Simulation summary

According to SOGGA, roquesite (InCuS2) (+3% biaxial strain in the (001) plane) has an E(ε) − E(0) of 7.534 meV/atom and an average of the two in-plane principal stresses (tension taken as positive) of 1.969 GPa.
At the LDA level, In4Se3S (R3m) (+2% biaxial strain in the (0001) plane, other dimensions held) shows an E(ε) − E(0) of 6.492 meV/atom and an average of the two in-plane principal stresses (tension taken as positive) of 1.826 GPa.
According to r2SCAN, tetragonal ZnP2 (+3% shear strain between [001] and [100]) has an E(ε) − E(0) of 2.716 meV/atom and a shearing stress of 1.469 GPa.
At the MACE-MPA-0 (machine-learned potential) level, PdNiF6 (R-3) (+0.75% shear strain between [0001] and [11-20]) shows an E(ε) − E(0) of 0.112 meV/atom and a shearing stress of 0.368 GPa.
According to MEAM (force field), Pd2Ti (I4/mmm, tetragonal) (-1% uniaxial strain along [001]) has an E(ε) − E(0) of 0.602 meV/atom and a uniaxial stress (tension positive) of -1.297 GPa.
At the MACE-MPA-0 (machine-learned potential) level, GaNi2Co (P4/mmm, tetragonal) (-3% uniaxial strain along [001], other dimensions held) shows an E(ε) − E(0) of 8.304 meV/atom and a uniaxial stress (tension positive) of -7.693 GPa.
According to r2SCAN, Hf3N4 (C2/m) (-2.25% biaxial strain in the (001) plane) has an E(ε) − E(0) of 18.12 meV/atom and an average of the two in-plane principal stresses (tension taken as positive) of -10.10 GPa.
According to LDA, Al2GeS (I-42d, tetragonal) (-0.5% biaxial strain in the (110) plane) has an E(ε) − E(0) of 0.484 meV/atom and an average of the two in-plane principal stresses (tension taken as positive) of -0.734 GPa.
At the MEAM (force field) level, Ni4W (I4/m, tetragonal) (+1.2% uniaxial strain along [110]) shows an E(ε) − E(0) of 0.915 meV/atom and a uniaxial stress (tension positive) of 2.035 GPa.
According to r2SCAN, CdAg2GeS4 (I-4, tetragonal) (+1.5% biaxial strain in the (001) plane) has an E(ε) − E(0) of 1.448 meV/atom and an average of the two in-plane principal stresses (tension taken as positive) of 0.668 GPa.
According to PET-OMat-S+D3(BJ) (machine-learned potential), CGe2Si5 (I-42m, tetragonal) (+1.5% shear strain between [110] and [001]) has an E(ε) − E(0) of 1.057 meV/atom and a shearing stress of 1.269 GPa.
According to r2SCAN0+SOC, Ga5PAsSb3 (R3m, rhombohedral) (+0.8% biaxial strain in the (10-10) plane) has an E(ε) − E(0) of 1.588 meV/atom and an average of the two in-plane principal stresses (tension taken as positive) of 1.215 GPa.
According to rigid-ion Morse (force field), Zn2SrO3 (Immm, orthorhombic) (-1.5% biaxial strain in the (001) plane) has an E(ε) − E(0) of 3.597 meV/atom and an average of the two in-plane principal stresses (tension taken as positive) of -3.255 GPa.
At the MEAM (force field) level, PtMo (Pmma, orthorhombic) (-0.8% biaxial strain in the (010) plane) shows an E(ε) − E(0) of 3.253 meV/atom and an average of the two in-plane principal stresses (tension taken as positive) of -4.543 GPa.
At the PBEsol level, PbAlO3 (P-31m, trigonal) (-1% uniaxial strain along [11-20]) shows an E(ε) − E(0) of 0.757 meV/atom and a uniaxial stress (tension positive) of -1.610 GPa.
According to LDA, SiS (Cmc2_1, orthorhombic) (+3% biaxial strain in the (010) plane) (remark: doubtful: the cell's symmetry or starting geometry may have kept it from a lower structure) has an E(ε) − E(0) of 14.76 meV/atom and an average of the two in-plane principal stresses (tension taken as positive) of 3.390 GPa.
At the r2SCAN level, AlGaB2N4 (Amm2, orthorhombic) (-1.6% biaxial strain in the (001) plane) shows an E(ε) − E(0) of 7.131 meV/atom and an average of the two in-plane principal stresses (tension taken as positive) of -8.454 GPa.
According to MACE-MPA-0 (machine-learned potential), C54-TiSi2 (-3.6% biaxial strain in the (001) plane, other dimensions held) has an E(ε) − E(0) of 38.56 meV/atom and an average of the two in-plane principal stresses (tension taken as positive) of -14.03 GPa.
At the r2SCAN level, AlPt3 (Pm-3m, cubic) (-2.4% biaxial strain in the (001) plane) (remark: doubtful) shows an E(ε) − E(0) of 20.87 meV/atom.
According to r2SCAN+rVV10, Cu2CrS4 (P-42m) (-1% biaxial strain in the (001) plane) has an E(ε) − E(0) of 1.680 meV/atom and an average of the two in-plane principal stresses (tension taken as positive) of -1.375 GPa.
At the PBEsol level, K2AgSbO4 (I-4) (+2% biaxial strain in the (001) plane, other dimensions held) shows an E(ε) − E(0) of 4.726 meV/atom and an average of the two in-plane principal stresses (tension taken as positive) of 1.996 GPa.
According to PET-OMat-S (machine-learned potential), Pd2B (Pnnm, orthorhombic) (+2% uniaxial strain along [001], other dimensions held) has an E(ε) − E(0) of 3.924 meV/atom and a uniaxial stress (tension positive) of 4.738 GPa.
At the vdW-DF3-opt1 level, Cs3NaMoWO8 (P3m1) (+1% biaxial strain in the (0001) plane) shows an E(ε) − E(0) of 0.472 meV/atom and an average of the two in-plane principal stresses (tension taken as positive) of 0.665 GPa.
At the PBEsol level, TlYSSe (P-6m2, hexagonal) (-3.6% uniaxial strain along [0001]) shows an E(ε) − E(0) of 7.252 meV/atom and a uniaxial stress (tension positive) of -2.389 GPa.
At the r2SCAN level, MgCN2 (P6_3/mmc, hexagonal) (-3.6% uniaxial strain along [1-100], other dimensions held) shows an E(ε) − E(0) of 8.072 meV/atom and a uniaxial stress (tension positive) of -6.330 GPa.
At the LDA level, YZrIr2Al (I-4m2) (+2.4% uniaxial strain along [001]) (remark: doubtful) shows an E(ε) − E(0) of 5.191 meV/atom.
At the SevenNet-0 (machine-learned potential) level, PbSnAg2Br6 (Cm, monoclinic) (+2% biaxial strain in the (001) plane, other dimensions held) shows an E(ε) − E(0) of 3.230 meV/atom and an average of the two in-plane principal stresses (tension taken as positive) of 0.322 GPa.
According to PBEsol, AlInSb2 (P-4m2, tetragonal) (+1.6% biaxial strain in the (001) plane) has an E(ε) − E(0) of 3.381 meV/atom and an average of the two in-plane principal stresses (tension taken as positive) of 1.048 GPa.
At the vdW-DF2 level, Al4NiRhRu2 (Pmm2, orthorhombic) (-3% uniaxial strain along [100]) shows an E(ε) − E(0) of 9.532 meV/atom and a uniaxial stress (tension positive) of -7.160 GPa.
According to mBEEF, BaNiO3 (P63mc) (+3% uniaxial strain along [11-20]) has an E(ε) − E(0) of 4.532 meV/atom and a uniaxial stress (tension positive) of 3.628 GPa.
At the LDA level, MgSiO3 post-perovskite (Cmcm) (+3.38% shear strain between [010] and [100]) shows an E(ε) − E(0) of 2.559 meV/atom and a shearing stress of 3.022 GPa.
At the MS-PBEl level, Ca2BaP2 (P-3m1, trigonal) (+1.5% uniaxial strain along [11-20]) shows an E(ε) − E(0) of 1.168 meV/atom and a uniaxial stress (tension positive) of 0.809 GPa.